Computed values

L10 VIr (space group P4/mmm), (101) surface, 4.4 Å film; r2SCAN; work function: 4.7 eV
Sc₁₈Ni₆PtAu₁₁ (space group P31m, No. 157); HSE06; density of states within about 0.4 eV of the Fermi level: 0.529 states/eV per atom
KInCl3 (space group R-3), Ga substituting for In (site 2 of 2), 1 in 8; HISS; calculated widest gap near the Fermi level: 3.604 eV; calculated gap between filled and empty levels: 3.604 eV
Ti6TaMoCu4 (space group I4/mmm); HSE06; volume: 15 Å³ per atom
CdZnGeO₄ (space group I2₁2₁2₁, No. 24), Sn_Ge center, sublattice concentration 1/4; PET-MAD-S 1.6 (machine-learned potential); substitution energy: 1.1 eV
ordered In₀.₈Ga₀.₂As (space group I4̄, No. 82), (100) facet, thickness t = 9.5 Å; PBEsol; ionization potential: 4.7 eV
SnSbTe₃ (space group P2₁/m, No. 11); rVV10; density of states within about 0.2 eV of the Fermi level: 0.498 states/eV per atom; shear modulus (Hill average): 6.86 GPa; Young's modulus (Hill average): 19.24 GPa; Poisson's ratio (Hill average): 0.403
Pd₆Ge₂As (space group P6̄2m, No. 189), (101̄0) facet, thickness t = 17.8 Å; PET-OMat-S (machine-learned potential); surface energy: 1.2 J/m²
Tl₃In₂I₅ (space group C2/m, No. 12), neutral Iᵢ center, 30-atom simulation cell, with respect to the elemental phases; r²SCAN+rVV10; formation energy: 0.1 eV
K₂N₂Cl (space group C2/m, No. 12), (010) facet, thickness t = 10.5 Å; PBEsol; work function: 1.8 eV
ZrPdSn (space group Pnma, No. 62), (010) facet, thickness t = 9.0 Å; rev-vdW-DF2; density of states within about 0.2 eV of the Fermi level: 0.836 states/eV per atom
Mg₂PtSn (space group P6₃/mmc, No. 194), (0001) facet, thickness t = 8.4 Å; r2SCAN; mean distance to the nearest neighbour: 2.717 Å; distance between the film's outermost nuclei: 6.997 Å; shortest distance between two atoms: 2.670 Å